Simulation summary

## lithium copper titanium selenide (LiCu₃TiSe₄) [P4̄3m]
rev-vdW-DF2 results
volume: 21 A^3/atom

## calcium lead tin telluride (CaPb₂SnTe₄) [P4/mmm]
r2SCAN meta-GGA results
frequency of the lowest Γ-point optical mode (negative values denote imaginary frequencies): -42.74 1/cm

## mohite (dicopper tin trisulfide), external pressure of 6 GPa
r2SCAN meta-GGA results
remark: without LO-TO splitting
ω_max(Γ): 387 1/cm

## barium strontium tungsten oxide (Ba₂SrW₂O₉) [R3̄m], shear strain of +1.12% between the [11̄00] and [0001] directions
r2SCAN meta-GGA results
strain energy: 0.300 meV/atom
tangential stress: 0.625 GPa

## Ta3TiSi8 [C222]
r2SCAN meta-GGA results
E_form: -0.5 eV atom⁻¹

## Al₂SbBi [I4̄2d]
PET-MAD-S 1.6 (machine-learned potential) results
E_form: -0.1 eV atom⁻¹

## GdFClI [R3m]
HSE06+D3(BJ) results
effective mass of electrons: 0.76 m₀

## intermetallic AlSc₂Zr [P4/mmm], using the MgSc₂Zr cell parameters
WC results
density of states N(E) averaged over approximately E_F ± 0.2 eV: 1.060 states/eV per atom
mean carrier speed at the Fermi energy: 2.376 10⁵ m/s

## sodium magnesium zirconium selenide (Na₂MgZrSe₄) [P2/m], biaxially strained by +0.5% in the (010) plane
DFT (PBEsol) results
volume: 23 A^3/atom

## Ta2Ru3In [P4/mmm]
TM results
E_form: -0.4 eV atom⁻¹

## TiSi₃C₄ [R3m]
DFT (PBEsol) results
harmonic average of the effective mass of holes over crystal directions: 0.732 m₀
Hill shear modulus: 85.13 GPa
aggregate Young's modulus Y (VRH): 224.3 GPa
C11: 413.6 GPa
C12: 113.9 GPa

## TaMoNiAl [F-43m]
DFT-LDA results
volume: 14 A^3/atom

## CaFI [P4/nmm]
DFT-LDA results
remark: doubtful
harmonic average of the effective mass of holes over crystal directions: 0.776 m₀

## intermetallic MnCo [Pmma], biaxially strained by +1% in the (001) plane
r2SCAN meta-GGA results
remark: without LO-TO splitting
ω_max(Γ): 304 1/cm

## NaBaP [P4/nmm]
r2SCAN meta-GGA results
harmonic average of the effective mass of holes over crystal directions: 0.419 m₀

## InGa₅N₄As₂ [P1]
r2SCAN meta-GGA results
unit cell dimension a: 6.030 Å
b: 6.067 Å
c: 6.072 Å
crystallographic density D_x: 6.097 g cm⁻³
average distance from each atom to its closest neighbor: 2.056 Å

## FeCd3Se4 [P-42m]
DFT (PBEsol) results
net magnetic moment μ: 0.0 Bohr magnetons per atom

## Ba₄Zn₂BiAsSb₂ [Pm]
r2SCAN meta-GGA results
calculated band gap: 0.5 eV

## FrBe2BO3F2 [R32], +2% biaxial strain in the (0001) plane
r2SCAN meta-GGA results
remark: without LO-TO splitting
ω_max(Γ): 1246 1/cm

## intermetallic Nb₅Pd [Cmmm], biaxially strained by -1% in the (010) plane
HSE06 hybrid DFT results
volume: 17 A^3/atom

## BaSiCl₆ [Fm3̄m]
B1WC results
calculated band gap: 4.3 eV

## Ga3AlPAs3 [Pmm2], +0.5% biaxial strain in the (001) plane
r2SCAN meta-GGA results
static relative permittivity: 12

## Mg₄P₂O [I4/mmm]
DFT-LDA results
C33: 171.7 GPa
C44: 56.13 GPa
Poisson's ratio (Voigt–Reuss–Hill average): 0.234
speed of sound (longitudinal, polycrystalline): 7.878 km s⁻¹
transverse acoustic velocity v_T in polycrystalline form: 4.643 km s⁻¹
Debye temperature (elastic): 621.7 K

## AgAl5 [C2/m]
HSE06 hybrid DFT results
frequency of the lowest Γ-point optical mode (negative values denote imaginary frequencies): 93.19 1/cm